{"compound": "SnAu8Ag2", "space_group": "#12", "method": "DFT-r2SCAN", "single-crystal elastic constant C46 [GPa]": 0.5}
{"compound": "Zn3AuBa4", "space_group": "#25", "method": "DFT-r2SCAN", "single-crystal elastic constant C11 [GPa]": 32.7, "single-crystal elastic constant C12 [GPa]": 24.8, "single-crystal elastic constant C13 [GPa]": 17.3, "single-crystal elastic constant C22 [GPa]": 32.0, "single-crystal elastic constant C23 [GPa]": 19.3, "single-crystal elastic constant C33 [GPa]": 30.1}
{"compound": "Zn2Li3SbO6", "space_group": "#12", "method": "DFT-r2SCAN", "single-crystal elastic constant C46 [GPa]": -26.7}
{"compound": "VRb3O3S", "space_group": "#11", "method": "DFT-r2SCAN", "single-crystal elastic constant C46 [GPa]": -0.8}
{"compound": "chromium monophosphide", "space_group": "#62", "method": "DFT-r2SCAN", "single-crystal elastic constant C44 [GPa]": 68.2, "single-crystal elastic constant C55 [GPa]": 148, "single-crystal elastic constant C66 [GPa]": 125}
{"compound": "Ti2Y2GeSi", "space_group": "#99", "method": "DFT-r2SCAN", "single-crystal elastic constant C11 [GPa]": 151, "single-crystal elastic constant C12 [GPa]": 81.8, "single-crystal elastic constant C13 [GPa]": 46.7, "single-crystal elastic constant C33 [GPa]": 179, "single-crystal elastic constant C44 [GPa]": 64.5, "single-crystal elastic constant C66 [GPa]": 95.2}
{"compound": "MgLa2Ge2", "space_group": "#127", "method": "DFT-r2SCAN", "single-crystal elastic constant C11 [GPa]": 92.2, "single-crystal elastic constant C12 [GPa]": 41.6, "single-crystal elastic constant C13 [GPa]": 48.0, "single-crystal elastic constant C33 [GPa]": 121, "single-crystal elastic constant C44 [GPa]": 64.6, "single-crystal elastic constant C66 [GPa]": 55.3}
{"compound": "Ni4TbB", "space_group": "#191", "method": "DFT-r2SCAN", "single-crystal elastic constant C11 [GPa]": 286, "single-crystal elastic constant C12 [GPa]": 109, "single-crystal elastic constant C13 [GPa]": 117, "single-crystal elastic constant C33 [GPa]": 322, "single-crystal elastic constant C44 [GPa]": 75.3}
{"compound": "Ca2Al3", "space_group": "Fdd2", "method": "DFT-r2SCAN", "single-crystal elastic constant C11 [GPa]": 84.7, "single-crystal elastic constant C12 [GPa]": 39.9, "single-crystal elastic constant C13 [GPa]": 18.9, "single-crystal elastic constant C22 [GPa]": 68.6, "single-crystal elastic constant C23 [GPa]": 30.8, "single-crystal elastic constant C33 [GPa]": 87.1}
{"compound": "BaSrPtGe", "space_group": "R3m", "method": "r2SCAN+rVV10", "single-crystal elastic constant C11 [GPa]": 63.5, "single-crystal elastic constant C12 [GPa]": 27.5, "single-crystal elastic constant C13 [GPa]": 6.9, "single-crystal elastic constant C33 [GPa]": 26.4, "single-crystal elastic constant C44 [GPa]": 2.8, "single-crystal elastic constant C14 [GPa]": 0.8}
{"compound": "CsMgCl3·6H2O", "space_group": "#15", "method": "DFT-r2SCAN", "single-crystal elastic constant C46 [GPa]": 0.2}
{"compound": "PbPdI4O12", "space_group": "#1", "method": "DFT-r2SCAN", "single-crystal elastic constant C11 [GPa]": 36.1, "single-crystal elastic constant C12 [GPa]": 9.4, "single-crystal elastic constant C13 [GPa]": 16.9, "single-crystal elastic constant C22 [GPa]": 63.5, "single-crystal elastic constant C23 [GPa]": 13.1, "single-crystal elastic constant C33 [GPa]": 75.7}
{"compound": "Sr2CuP2O8", "space_group": "#12", "method": "DFT-r2SCAN", "single-crystal elastic constant C44 [GPa]": 15.1, "single-crystal elastic constant C55 [GPa]": 32.5, "single-crystal elastic constant C66 [GPa]": 23.7, "single-crystal elastic constant C15 [GPa]": 0.1, "single-crystal elastic constant C25 [GPa]": 6.5, "single-crystal elastic constant C35 [GPa]": -5.7}
{"compound": "MnGa2TeSe3", "space_group": "P1", "method": "r2SCAN+rVV10", "single-crystal elastic constant C11 [GPa]": 55.5, "single-crystal elastic constant C12 [GPa]": 26.9, "single-crystal elastic constant C13 [GPa]": 33.6, "single-crystal elastic constant C22 [GPa]": 55.3, "single-crystal elastic constant C23 [GPa]": 33.2, "single-crystal elastic constant C33 [GPa]": 57.9}
{"compound": "Pt2Sr13", "space_group": "#2", "method": "DFT-r2SCAN", "single-crystal elastic constant C24 [GPa]": -0.9, "single-crystal elastic constant C25 [GPa]": -1.4, "single-crystal elastic constant C26 [GPa]": -2.9, "single-crystal elastic constant C34 [GPa]": -0.2, "single-crystal elastic constant C35 [GPa]": 2.2, "single-crystal elastic constant C36 [GPa]": 1.1}
{"compound": "Al2Ru3Sc", "space_group": "#65", "method": "DFT-r2SCAN", "single-crystal elastic constant C44 [GPa]": 103, "single-crystal elastic constant C55 [GPa]": 83.0, "single-crystal elastic constant C66 [GPa]": 67.3}
{"compound": "In5PtPdCa", "space_group": "#44", "method": "DFT-r2SCAN", "single-crystal elastic constant C11 [GPa]": 92.1, "single-crystal elastic constant C12 [GPa]": 59.4, "single-crystal elastic constant C13 [GPa]": 43.8, "single-crystal elastic constant C22 [GPa]": 123, "single-crystal elastic constant C23 [GPa]": 66.5, "single-crystal elastic constant C33 [GPa]": 105}
{"compound": "CaAl9ZrO18B", "space_group": "#176", "method": "DFT-r2SCAN", "single-crystal elastic constant C11 [GPa]": 406, "single-crystal elastic constant C12 [GPa]": 153, "single-crystal elastic constant C13 [GPa]": 107, "single-crystal elastic constant C33 [GPa]": 421, "single-crystal elastic constant C44 [GPa]": 120}
{"compound": "Y3LaN4", "space_group": "#13", "method": "DFT-r2SCAN", "single-crystal elastic constant C44 [GPa]": 101, "single-crystal elastic constant C55 [GPa]": 106, "single-crystal elastic constant C66 [GPa]": 107, "single-crystal elastic constant C15 [GPa]": 2.5, "single-crystal elastic constant C25 [GPa]": -3.6, "single-crystal elastic constant C35 [GPa]": 0.5}
{"compound": "Ir2Ca2Ge2B", "space_group": "#12", "method": "DFT-r2SCAN", "single-crystal elastic constant C11 [GPa]": 136, "single-crystal elastic constant C12 [GPa]": 61.5, "single-crystal elastic constant C13 [GPa]": 50.5, "single-crystal elastic constant C22 [GPa]": 203, "single-crystal elastic constant C23 [GPa]": 46.1, "single-crystal elastic constant C33 [GPa]": 159}
{"compound": "C8H12CdCl2N6O6", "space_group": "P-1", "method": "r2SCAN+rVV10", "single-crystal elastic constant C11 [GPa]": 26.9, "single-crystal elastic constant C12 [GPa]": 12.5, "single-crystal elastic constant C13 [GPa]": 14.1, "single-crystal elastic constant C22 [GPa]": 28.0, "single-crystal elastic constant C23 [GPa]": 16.9, "single-crystal elastic constant C33 [GPa]": 37.1}
{"compound": "Cu2AgTeSe", "space_group": "#11", "method": "DFT-r2SCAN", "single-crystal elastic constant C44 [GPa]": 5.0, "single-crystal elastic constant C55 [GPa]": 5.0, "single-crystal elastic constant C66 [GPa]": 8.0, "single-crystal elastic constant C15 [GPa]": 3.6, "single-crystal elastic constant C25 [GPa]": 3.8, "single-crystal elastic constant C35 [GPa]": 1.6}
{"compound": "InRhDy", "space_group": "#189", "method": "DFT-r2SCAN", "single-crystal elastic constant C11 [GPa]": 149, "single-crystal elastic constant C12 [GPa]": 96.5, "single-crystal elastic constant C13 [GPa]": 90.6, "single-crystal elastic constant C33 [GPa]": 130, "single-crystal elastic constant C44 [GPa]": 45.7}
{"compound": "Al3Sc3C2O5", "space_group": "#194", "method": "DFT-r2SCAN", "single-crystal elastic constant C11 [GPa]": 359, "single-crystal elastic constant C12 [GPa]": 104, "single-crystal elastic constant C13 [GPa]": 124, "single-crystal elastic constant C33 [GPa]": 329, "single-crystal elastic constant C44 [GPa]": 131}
{"compound": "Ni2LaBaGe4", "space_group": "#38", "method": "DFT-r2SCAN", "single-crystal elastic constant C11 [GPa]": 153, "single-crystal elastic constant C12 [GPa]": 47.1, "single-crystal elastic constant C13 [GPa]": 62.1, "single-crystal elastic constant C22 [GPa]": 124, "single-crystal elastic constant C23 [GPa]": 58.8, "single-crystal elastic constant C33 [GPa]": 127}
{"compound": "BaAuF6", "space_group": "P-1", "method": "DFT-r2SCAN", "single-crystal elastic constant C24 [GPa]": 3.1, "single-crystal elastic constant C25 [GPa]": 6.4, "single-crystal elastic constant C26 [GPa]": 0.4, "single-crystal elastic constant C34 [GPa]": 9.8, "single-crystal elastic constant C35 [GPa]": 2.8, "single-crystal elastic constant C36 [GPa]": 4.3}
{"compound": "MoSb2O6", "space_group": "#2", "method": "DFT-r2SCAN", "single-crystal elastic constant C11 [GPa]": 85.7, "single-crystal elastic constant C12 [GPa]": 25.9, "single-crystal elastic constant C13 [GPa]": 21.7, "single-crystal elastic constant C22 [GPa]": 84.0, "single-crystal elastic constant C23 [GPa]": 26.8, "single-crystal elastic constant C33 [GPa]": 119}
{"compound": "TaLa3O7", "space_group": "#2", "method": "DFT-r2SCAN", "single-crystal elastic constant C45 [GPa]": -2.4, "single-crystal elastic constant C46 [GPa]": -5.3, "single-crystal elastic constant C56 [GPa]": 6.5}
{"compound": "Mn(BF4)F", "space_group": "C2/c", "method": "r2SCAN+U", "single-crystal elastic constant C11 [GPa]": 81.6, "single-crystal elastic constant C12 [GPa]": 4.6, "single-crystal elastic constant C13 [GPa]": 38.7, "single-crystal elastic constant C22 [GPa]": 20.9, "single-crystal elastic constant C23 [GPa]": 10.0, "single-crystal elastic constant C33 [GPa]": 73.9}
{"compound": "InAg2Ca8", "space_group": "#8", "method": "DFT-r2SCAN", "single-crystal elastic constant C46 [GPa]": 1.9}
{"compound": "Ni20Zn3B6", "space_group": "Fm-3m", "method": "DFT-r2SCAN", "single-crystal elastic constant C11 [GPa]": 347, "single-crystal elastic constant C12 [GPa]": 176, "single-crystal elastic constant C44 [GPa]": 94.1}
{"compound": "ScPd2Ga", "space_group": "P63/mmc", "method": "DFT-r2SCAN", "single-crystal elastic constant C11 [GPa]": 193, "single-crystal elastic constant C12 [GPa]": 118, "single-crystal elastic constant C13 [GPa]": 99.3, "single-crystal elastic constant C33 [GPa]": 186, "single-crystal elastic constant C44 [GPa]": 30.1}